First-principles data

Within BEEF-vdW, rhombohedral PdNiF6 (space group R-3) is found to have a largest local spin magnetic moment μ_spin of 1.595 μB.
Within r2SCAN, germanium on the oxygen site (next to 1 Mg and 2 Mo) in wolframite-type MgMoO4 (1-in-16 replacement) (remark: doubtful: two programs disagree under PBEsol) is found to have a largest local spin magnetic moment μ_spin of 0.482 μB.
Within PBEsol, tetragonal Zr3Co2Au (space group P4/mmm) is found to have a largest local spin magnetic moment μ_spin of 0.000 μB and a spin polarization around the Fermi energy of 7.64 %.
Within r2SCAN, a sheet of VPt3S3Se5 (space group Cm) (1 layer) is found to have a largest local spin magnetic moment μ_spin of 1.262 μB.
trigonal RaCo2F6 (space group P-31m) was studied in PBEsol, where its largest local spin magnetic moment μ_spin equals 2.676 μB.
Within r2SCAN, tungsten on the lutetium site in zircon-type LuVO4 (dopant: W, 25%) (remark: doubtful: differences from other cells or methods may come from unequal k-meshes, smearings or other settings) is found to have a largest local spin magnetic moment μ_spin of 1.343 μB.
H2MnOCl2 (space group Pnma) was studied in AM05+U, where its largest local spin magnetic moment μ_spin equals 4.629 μB.
Iridium on the copper site in hexagonal delafossite ScCuO2 (1-in-8 replacement) was studied in DD-r²SCANH (remark: doubtful: differences from other cells or methods may come from unequal k-meshes, smearings or other settings), where its largest local spin magnetic moment μ_spin equals 1.206 μB.
As measured, V2O3 (R-3c) has an ordered moment of 1.2 μB (for V). Within HISS, corundum-type V2O3 (space group R-3c) is found to have a largest local spin magnetic moment μ_spin of 1.683 μB.
Within HSE12s, PbMn2I6 (space group C2/m) is found to have a largest local spin magnetic moment μ_spin of 4.767 μB.
Within r2SCAN, rhombohedral MgLa2CoO6 (space group R-3) is found to have a largest local spin magnetic moment μ_spin of 0.855 μB.
Within BEEF-vdW, HNiOCl (space group Cm) is found to have a largest local spin magnetic moment μ_spin of 1.529 μB.
Within HISS, a (11-20)-oriented surface of trigonal InMnGaF6 (space group P312) (t_film = 10.9 Å) is found to have a largest local spin magnetic moment μ_spin of 4.479 μB.
Within r²SCAN+rVV10, a (0 0 1)-oriented surface of orthorhombic Ca3CrN3 (space group Cmcm) (t_film = 5.0 Å) is found to have a largest local spin magnetic moment μ_spin of 0.134 μB.
Manganese on the niobium site in rhombohedral KNbO3 (1-in-7 replacement) was studied in PBEsol, where its largest local spin magnetic moment μ_spin equals 2.564 μB.
A (010)-oriented slab of Ca2MnO4 (around 14 Å in thickness, indices relative to the ordered structure's axes, outermost Ca exchanged for Mg) was studied in LDA, where its largest local spin magnetic moment μ_spin equals 3.023 μB.
Within r2SCAN, the (110) surface of FeN4 (space group P-1) (3.6 Å film) is found to have a largest local spin magnetic moment μ_spin of 2.526 μB.
Within HSE06, cubic Np4SO3 (space group Pm-3m) is found to have a largest local spin magnetic moment μ_spin of 3.413 μB.
A (001) film of RbTiSe2 (about 8 Å thick (on the ordered crystal's own axes), with Te for the outermost Se) was studied in HSE06, where its largest local spin magnetic moment μ_spin equals 0.920 μB.
rhombohedral K4MnBr6 (space group R-3c) was studied in r²SCAN+rVV10, where its largest local spin magnetic moment μ_spin equals 4.616 μB.
cubic LaCrF6 (space group Fm-3m) was studied in RS-DDH, where its largest local spin magnetic moment μ_spin equals 2.595 μB.
Within PBEsol, a neutral O interstitial in Cs3SO4F (space group P-43m) (36-atom cell) (remark: doubtful: differences from other cells or methods may come from unequal k-meshes, smearings or other settings) is found to have a largest local spin magnetic moment μ_spin of 1.446 μB.
tetragonal ZrMoO4 (space group I4_1/amd) was studied in r2SCAN, where its largest local spin magnetic moment μ_spin equals 1.445 μB.
orthorhombic RhPt2ZnO6 (space group Cmmm) was studied in r2SCAN (remark: doubtful: the k-mesh, or the interpolation on it, may be too coarse), where its largest local spin magnetic moment μ_spin equals 0.315 μB.
A (1 1 0)-oriented surface of cubic TiMnCoGe (space group F-43m) (t_film = 4.1 Å) was studied in PBEsol+SOC (remark: doubtful), where its largest local spin magnetic moment μ_spin equals 2.117 μB and its max. abs. orbital moment on a single atom equals 0.026 μB.
A neutral missing lithium atom in monoclinic LiHSe (space group Cc) (supercell size: 72 atoms) was studied in DD-RSH-CAM, where its largest local spin magnetic moment μ_spin equals 0.070 μB.
MnVP2O8F2 (space group P-1) was studied in r2SCAN, where its largest local spin magnetic moment μ_spin equals 3.423 μB.
hexagonal NdH3O3 was studied in HSE06, where its largest local spin magnetic moment μ_spin equals 2.937 μB.
Within HSE06, rhombohedral BaFeNiP2O8 (space group R3) is found to have a largest local spin magnetic moment μ_spin of 3.681 μB.
Neutral antisite sodium on the bismuth sublattice in monoclinic Na2AcBiSe4 (space group P2/m) (supercell size: 32 atoms) was studied in r2SCAN, where its largest local spin magnetic moment μ_spin equals 0.000 μB.
Within HISS, Co substituting for Cu in Ag2CuAlSe4 (space group I-4) (1 in 4) is found to have a largest local spin magnetic moment μ_spin of 2.363 μB.
triclinic Hf2MoO6 (space group P-1) was studied in r2SCAN, where its largest local spin magnetic moment μ_spin equals 1.743 μB.